the RPA on the bulk modulus (on r2SCAN's orbitals) predicts that Al<sub>2</sub>Zr<sub>5</sub>C<sub>3</sub> [R-3m, no. 166] has a B<sub>RPA</sub> of 146 GPa.